First-principles data

ordered GaP0.375As0.625 (No. 8), neutral gallium vacancy (site 6 of 8), 32-atom host supercell, chemical potentials taken from the elemental phases; PBEsol+D3(BJ) (remark: doubtful: it includes the strain energy of another functional's geometry); E_f: 3.2 eV
W4C3 (No. 139), neutral tungsten vacancy (4-fold site), supercell of 35 atoms, under carbon-rich conditions; PET-MAD-S 1.6 (machine-learned potential); E_f: 0.8 eV
HMnCl3 (No. 2), neutral manganese vacancy, 30-atom host supercell, chemical potentials taken from the elemental phases; rVV10 (remark: not the ground state); E_f: 2.0 eV
In7As2Sb5 (No. 12), neutral indium vacancy (site 1 of 4), 42-atom host supercell, chemical potentials taken from the elemental phases; PBEsol (remark: doubtful); E_f: 0.8 eV
Mn2Cr3AlS8 (No. 166), neutral native sulfur interstitial, 28-atom host supercell, chemical potentials taken from the elemental phases; PBEsol; E_f: 1.6 eV
GaAl3N3P (No. 8), neutral nitrogen vacancy (site 6 of 6), 32-atom host supercell, chemical potentials taken from the elemental phases; HSE06 (remark: doubtful: it includes the strain energy of another functional's geometry); E_f: 5.0 eV
Ba2IrAgN (No. 123), neutral barium vacancy, 30-atom host supercell, chemical potentials taken from the elemental phases; PET-OMAD-S (machine-learned potential); E_f: 2.3 eV
FrRb2Ag3Sb2 (No. 166), neutral francium antisite on the rubidium site, 32-atom host supercell, chemical potentials taken from the elemental phases; r2SCAN+rVV10; E_f: 0.2 eV
Zr3Ti4NiSi8 (No. 6), neutral silicon vacancy (site 1 of 8), 32-atom host supercell, chemical potentials taken from the elemental phases; PBEsol; E_f: 3.1 eV
Hf3ZrS2Se6, neutral Se vacancy (site 6 of 6) in a sheet, 36-atom cell, from the pure elements; LDA (remark: doubtful: it includes the strain energy of another functional's geometry); E_f: 2.8 eV
Al3PAs2 (No. 6), neutral arsenic vacancy (site 3 of 4), 48-atom host supercell, chemical potentials taken from the elemental phases; revTPSS (remark: doubtful: it includes the strain energy of another functional's geometry); E_f: 4.1 eV
RhZnSb (No. 216), neutral rhodium vacancy, 24-atom host supercell, chemical potentials taken from the elemental phases; r2SCAN+rVV10+SOC (remark: doubtful: it includes the strain energy of another functional's geometry); E_f: 1.3 eV
Cu4GaP10 (No. 160), neutral phosphorus vacancy (site 2 of 4), 30-atom host supercell, chemical potentials taken from the elemental phases; PBEsol; E_f: 1.4 eV
Fe2Co3Pd3 (No. 115), neutral iron antisite on the palladium site (next to 4 Co, 4 Fe and 4 Pd), 32-atom host supercell, chemical potentials taken from the elemental phases; r²SCAN; E_f: 0.3 eV
NbMn4In (No. 216), neutral niobium vacancy, 24-atom host supercell, chemical potentials taken from the elemental phases; r²SCAN; E_f: 2.2 eV
ordered ZrPdCuGa0.5Al0.5 (No. 115), neutral palladium antisite on the copper site, 32-atom host supercell, chemical potentials taken from the elemental phases; r²SCAN; E_f: -0.7 eV
Mg5Sn2 (C2/c), neutral Sn vacancy, 28-atom cell, Mg-rich; PBEsol; E_f: 0.9 eV
In4Ga3Sb7 (I-4m2), neutral In vacancy (site 2 of 2), 28-atom cell, from the pure elements; HSE06 (remark: doubtful: it includes the strain energy of another functional's geometry); E_f: 3.1 eV
LaRhPdSbAs (No. 129), neutral rhodium vacancy, 30-atom host supercell, chemical potentials taken from the elemental phases; HSE06 (remark: doubtful: it includes the strain energy of another functional's geometry); E_f: 2.1 eV
NiCu5Al6 (Cmmm), neutral Al vacancy (next to 6 Al, 6 Cu and 2 Ni), 36-atom cell, from the pure elements; PET-OMat-S (machine-learned potential); E_f: 0.7 eV
Be4CoAl (No. 216), neutral beryllium antisite on the aluminum site, 48-atom host supercell, chemical potentials taken from the elemental phases; PET-OMat-S (machine-learned potential); E_f: 0.7 eV
Ba2PdAg3Sb4 (No. 115), neutral barium vacancy, 30-atom host supercell, chemical potentials taken from the elemental phases; PBEsol; E_f: 3.9 eV
Sc3N2 (No. 164), neutral scandium vacancy (3-fold site), supercell of 35 atoms, under scandium-rich conditions; PET-OMat-S (machine-learned potential); E_f: 2.9 eV
Al6PAs5 (P-4m2), neutral Al vacancy (site 3 of 3), 48-atom cell, from the pure elements; r²SCAN (remark: doubtful: the cell, or its vacuum, may be too small for this result); E_f: 4.0 eV
Pd2Ni12Ge7 (P-6), neutral Pd vacancy (site 1 of 2), 42-atom cell, from the pure elements; r²SCAN; E_f: 1.1 eV
SrZn4Ge3 (No. 123), neutral germanium vacancy (5-fold site), 32-atom host supercell, chemical potentials taken from the elemental phases; PET-MAD-S 1.6 (machine-learned potential); E_f: 1.2 eV
BaMgAu2Ga (No. 119), neutral magnesium antisite on the gold site, 25-atom host supercell, chemical potentials taken from the elemental phases; LDA (remark: doubtful: it includes the strain energy of another functional's geometry); E_f: 1.2 eV
Hf4AuGeN2 (P-6m2), neutral Ge vacancy, 32-atom cell, from the pure elements; PBEsol (remark: doubtful); E_f: 2.4 eV
RaMn2Bi2 (No. 139), neutral bismuth vacancy, 25-atom host supercell, chemical potentials taken from the elemental phases; PBEsol; E_f: 2.4 eV
ordered Sn0.25Si0.75 (No. 115), neutral silicon vacancy (site 1 of 5), supercell of 24 atoms, under tin-rich conditions; OFR2 (remark: doubtful: it includes the strain energy of another functional's geometry); E_f: 2.4 eV
Bi3InS6 (No. 36), neutral bismuth vacancy (site 1 of 2), 40-atom host supercell, chemical potentials taken from the elemental phases; r²SCAN; E_f: 3.9 eV
NbWTi2O8 (Cmm2), neutral Ti vacancy (site 2 of 2), 24-atom cell, from the pure elements; r2SCAN+rVV10; E_f: 3.8 eV